Simulation summary

DFT-r2SCAN run on La5Ni6 (Cmmm) finished: plasma energy ħω_p (r2SCAN) = 3.23 eV, ρ(300 K) for 8 nm × 8 nm wire from r2SCAN = 73.3 μΩ·cm, Ziman resistivity ρe-ph at T = 77 K = 18.10 μΩ·cm, r2SCAN Drude scattering time τ at 300 K = 5.6 fs, phonon-limited temperature coefficient of resistivity α (r2SCAN, 300 K) = 0.342 % per K, resistivity anisotropy ρ_max/ρ_min (r2SCAN) = 3.10
DFT-r2SCAN run on YPd4 (Imma) finished: plasma energy ħω_p (r2SCAN) = 4.09 eV, ρ(300 K) for 8 nm × 8 nm wire from r2SCAN = 23.3 μΩ·cm, ρph(77 K) from Ziman's formula with r2SCAN = 3.10 μΩ·cm, r2SCAN Drude scattering time τ at 300 K = 19.0 fs, phonon-limited temperature coefficient of resistivity α (r2SCAN, 300 K) = 0.347 % per K, resistivity anisotropy ρ_max/ρ_min (r2SCAN) = 2.23
DFT-r2SCAN run on Nd2Ta3Si4 (P2_1/c) finished: plasma energy ħω_p (r2SCAN) = 2.48 eV, ρ(300 K) for 8 nm × 8 nm wire from r2SCAN = 81.7 μΩ·cm, ρph(77 K) from Ziman's formula with r2SCAN = 9.73 μΩ·cm, r2SCAN Drude scattering time τ at 300 K = 11.4 fs, phonon-limited temperature coefficient of resistivity α (r2SCAN, 300 K) = 0.378 % per K, resistivity anisotropy ρ_max/ρ_min = 1.64
DFT-r2SCAN run on Ti2Ge (P-62m) finished: plasma energy ħω_p (r2SCAN) = 2.66 eV, ρ(300 K) for 8 nm × 8 nm wire from r2SCAN = 22.1 μΩ·cm, ρph(77 K) from Ziman's formula with r2SCAN = 3.72 μΩ·cm, r2SCAN Drude scattering time τ at 300 K = 19.3 fs, phonon-limited temperature coefficient of resistivity α (r2SCAN, 300 K) = 0.391 % per K, resistivity anisotropy ρ_max/ρ_min (r2SCAN) = 5.67
DFT-r2SCAN run on Th2Pd (I4/mcm) finished: plasma energy ħω_p (r2SCAN) = 3.86 eV, ρ(300 K) for 8 nm × 8 nm wire from r2SCAN = 66.0 μΩ·cm, ρph(77 K) from Ziman's formula with r2SCAN = 11.41 μΩ·cm, r2SCAN Drude scattering time τ at 300 K = 6.5 fs, phonon-limited temperature coefficient of resistivity α (r2SCAN, 300 K) = 0.340 % per K, resistivity anisotropy ρ_max/ρ_min (r2SCAN) = 1.03
DFT-r2SCAN run on Sc4SiTe3 (P2/c) finished: plasma energy ħω_p (r2SCAN) = 2.79 eV, ρ(300 K) for 8 nm × 8 nm wire from r2SCAN = 49.1 μΩ·cm, Ziman resistivity ρe-ph at T = 77 K = 5.28 μΩ·cm, r2SCAN Drude scattering time τ at 300 K = 17.7 fs, phonon-limited temperature coefficient of resistivity α (r2SCAN, 300 K) = 0.369 % per K, resistivity anisotropy ρ_max/ρ_min (r2SCAN) = 2.33
the bands' velocities (r2SCAN, with PBEsol's spin-orbit correction) run on Ni5Zn2Sn (I4/mmm) finished: plasma energy ħω_p (r2SCAN) = 4.83 eV
the bands' velocities (r2SCAN, with PBEsol's spin-orbit correction) run on Hf3BN2 (Immm) finished: plasma energy ħω_p (r2SCAN) = 5.26 eV
DFT-r2SCAN run on Sr2CuGeSi2 (Fmmm) finished: plasma energy ħω_p (r2SCAN) = 1.73 eV, ρ(300 K) for 8 nm × 8 nm wire from r2SCAN = 89.4 μΩ·cm, ρph(77 K) from Ziman's formula with r2SCAN = 6.32 μΩ·cm, r2SCAN Drude scattering time τ at 300 K = 35.5 fs, phonon-limited (1/ρ)(dρ/dT) at T = 300 K = 0.377 % per K, resistivity anisotropy ρ_max/ρ_min (r2SCAN) = 2.81
the bands' velocities (r2SCAN, with PBEsol's spin-orbit correction) run on InSn2S4 (R-3m), spin-orbit: if heavy finished: plasma energy ħω_p (r2SCAN) = 2.72 eV
DFT-r2SCAN run on WMo (Cmmm) finished: plasma energy ħω_p (r2SCAN) = 7.94 eV, ρ(300 K) for 8 nm × 8 nm wire from r2SCAN = 14.1 μΩ·cm, ρph(77 K) from Ziman's formula with r2SCAN = 0.62 μΩ·cm, r2SCAN Drude scattering time τ at 300 K = 14.6 fs, phonon-limited temperature coefficient of resistivity α (r2SCAN, 300 K) = 0.377 % per K, resistivity anisotropy ρ_max/ρ_min (r2SCAN) = 1.01
the bands' velocities (r2SCAN, with PBEsol's spin-orbit correction) run on Ti2Ta3Mo4 (P-3m1) finished: plasma energy ħω_p (r2SCAN) = 4.84 eV
DFT-r2SCAN run on Hf4GaN2 (Cmcm) finished: plasma energy ħω_p (r2SCAN) = 3.48 eV, ρ(300 K) for 8 nm × 8 nm wire from r2SCAN = 27.2 μΩ·cm, ρph(77 K) from Ziman's formula with r2SCAN = 5.47 μΩ·cm, r2SCAN Drude scattering time τ at 300 K = 10.7 fs, phonon-limited (1/ρ)(dρ/dT) at T = 300 K = 0.393 % per K, resistivity anisotropy ρ_max/ρ_min (r2SCAN) = 3.55
the bands' velocities (r2SCAN, with PBEsol's spin-orbit correction) run on Sc5GeTe4 (R-3m), spin-orbit: if heavy finished: plasma energy ħω_p (r2SCAN) = 2.70 eV
DFT-r2SCAN run on B2 ScRh (Pm-3m) finished: plasma energy ħω_p (r2SCAN) = 4.53 eV, ρ(300 K) for 8 nm × 8 nm wire from r2SCAN = 22.6 μΩ·cm, Ziman resistivity ρe-ph at T = 77 K = 0.52 μΩ·cm, r2SCAN Drude scattering time τ at 300 K = 65.6 fs, phonon-limited temperature coefficient of resistivity α (r2SCAN, 300 K) = 0.370 % per K, resistivity anisotropy ρ_max/ρ_min (r2SCAN) = 1.00
DFT-r2SCAN run on Hf4AlC2 (Cmcm) finished: plasma energy ħω_p (r2SCAN) = 3.61 eV, ρ(300 K) for 8 nm × 8 nm wire from r2SCAN = 27.9 μΩ·cm, ρph(77 K) from Ziman's formula with r2SCAN = 4.55 μΩ·cm, r2SCAN Drude scattering time τ at 300 K = 11.5 fs, phonon-limited temperature coefficient of resistivity α (r2SCAN, 300 K) = 0.407 % per K, resistivity anisotropy ρ_max/ρ_min = 2.35
the bands' velocities (r2SCAN, with PBEsol's spin-orbit correction) run on Hf2GaN (P6_3/mmc) finished: plasma energy ħω_p (r2SCAN) = 4.14 eV
the bands' velocities (r2SCAN, with PBEsol's spin-orbit correction) run on Nb2SnB (P6_3/mmc) finished: plasma energy ħω_p (r2SCAN) = 4.65 eV
DFT-r2SCAN run on Zr2InN MAX phase finished: plasma energy ħω_p (r2SCAN) = 3.74 eV, ρ(300 K) for 8 nm × 8 nm wire from r2SCAN = 48.5 μΩ·cm, ρph(77 K) from Ziman's formula with r2SCAN = 4.00 μΩ·cm, r2SCAN Drude scattering time τ at 300 K = 11.1 fs, phonon-limited temperature coefficient of resistivity α (r2SCAN, 300 K) = 0.395 % per K, resistivity anisotropy ρ_max/ρ_min (r2SCAN) = 1.10
DFT-r2SCAN run on Nb6AlC4 (Cmcm) finished: plasma energy ħω_p (r2SCAN) = 3.00 eV, ρ(300 K) for 8 nm × 8 nm wire from r2SCAN = 63.1 μΩ·cm, ρph(77 K) from Ziman's formula with r2SCAN = 5.98 μΩ·cm, r2SCAN Drude scattering time τ at 300 K = 9.7 fs, phonon-limited (1/ρ)(dρ/dT) at T = 300 K = 0.421 % per K, resistivity anisotropy ρ_max/ρ_min (r2SCAN) = 1.47
the bands' velocities (r2SCAN, with PBEsol's spin-orbit correction) run on Mg2Au (I4/mcm) finished: plasma energy ħω_p (r2SCAN) = 6.58 eV
DFT-r2SCAN run on Ti3SnN (Cmcm) finished: plasma energy ħω_p (r2SCAN) = 2.90 eV, ρ(300 K) for 8 nm × 8 nm wire from r2SCAN = 32.7 μΩ·cm, ρph(77 K) from Ziman's formula with r2SCAN = 5.72 μΩ·cm, r2SCAN Drude scattering time τ at 300 K = 11.2 fs, phonon-limited temperature coefficient of resistivity α (r2SCAN, 300 K) = 0.399 % per K, resistivity anisotropy ρ_max/ρ_min = 5.48
DFT-r2SCAN run on Ca3Ag4Al7 (C2/m) finished: plasma energy ħω_p (r2SCAN) = 4.04 eV, ρ(300 K) for 8 nm × 8 nm wire from r2SCAN = 30.1 μΩ·cm, ρph(77 K) from Ziman's formula with r2SCAN = 4.20 μΩ·cm, r2SCAN Drude scattering time τ at 300 K = 11.2 fs, phonon-limited (1/ρ)(dρ/dT) at T = 300 K = 0.366 % per K, resistivity anisotropy ρ_max/ρ_min (r2SCAN) = 2.29
DFT-r2SCAN run on LaSc4Pd5 (P4/mmm) finished: plasma energy ħω_p (r2SCAN) = 4.88 eV, ρ(300 K) for 8 nm × 8 nm wire from r2SCAN = 18.2 μΩ·cm, ρph(77 K) from Ziman's formula with r2SCAN = 3.67 μΩ·cm, r2SCAN Drude scattering time τ at 300 K = 11.4 fs, phonon-limited temperature coefficient of resistivity α (r2SCAN, 300 K) = 0.347 % per K, resistivity anisotropy ρ_max/ρ_min = 4.89
the bands' velocities (r2SCAN, with PBEsol's spin-orbit correction) run on LiMgPtSn (F-43m) finished: plasma energy ħω_p (r2SCAN) = 6.29 eV
DFT-r2SCAN run on Zr2CO (C2/c) finished: plasma energy ħω_p (r2SCAN) = 4.98 eV, ρ(300 K) for 8 nm × 8 nm wire from r2SCAN = 26.8 μΩ·cm, ρph(77 K) from Ziman's formula with r2SCAN = 2.06 μΩ·cm, r2SCAN Drude scattering time τ at 300 K = 8.1 fs, phonon-limited temperature coefficient of resistivity α (r2SCAN, 300 K) = 0.429 % per K, resistivity anisotropy ρ_max/ρ_min (r2SCAN) = 3.34
the bands' velocities (r2SCAN, with PBEsol's spin-orbit correction) run on KAuSn (C2/m) finished: plasma energy ħω_p (r2SCAN) = 3.34 eV
DFT-r2SCAN run on Ti2ReB2 (P4/mbm) finished: plasma energy ħω_p (r2SCAN) = 3.95 eV, ρ(300 K) for 8 nm × 8 nm wire from r2SCAN = 18.5 μΩ·cm, ρph(77 K) from Ziman's formula with r2SCAN = 0.57 μΩ·cm, r2SCAN Drude scattering time τ at 300 K = 27.5 fs, phonon-limited temperature coefficient of resistivity α (r2SCAN, 300 K) = 0.469 % per K, resistivity anisotropy ρ_max/ρ_min = 2.96
DFT-r2SCAN run on Zr2AlN (P6_3/mmc) finished: plasma energy ħω_p (r2SCAN) = 4.08 eV, ρ(300 K) for 8 nm × 8 nm wire from r2SCAN = 37.7 μΩ·cm, ρph(77 K) from Ziman's formula with r2SCAN = 2.69 μΩ·cm, τ_Drude(300 K) = 11.9 fs, phonon-limited temperature coefficient of resistivity α (r2SCAN, 300 K) = 0.401 % per K, resistivity anisotropy ρ_max/ρ_min (r2SCAN) = 1.34
DFT-r2SCAN run on η-Hf3N2 (R-3m) finished: plasma energy ħω_p (r2SCAN) = 3.61 eV, ρ(300 K) for 8 nm × 8 nm wire from r2SCAN = 36.8 μΩ·cm, ρph(77 K) from Ziman's formula with r2SCAN = 3.67 μΩ·cm, r2SCAN Drude scattering time τ at 300 K = 13.0 fs, phonon-limited temperature coefficient of resistivity α (r2SCAN, 300 K) = 0.409 % per K, resistivity anisotropy ρ_max/ρ_min = 1.82
the bands' velocities (r2SCAN, with PBEsol's spin-orbit correction) run on Ta6W5Ru (Immm) finished: plasma energy ħω_p (r2SCAN) = 6.05 eV
the bands' velocities (r2SCAN, with PBEsol's spin-orbit correction) run on Hf2Ge (I4/mcm) finished: plasma energy ħω_p (r2SCAN) = 3.74 eV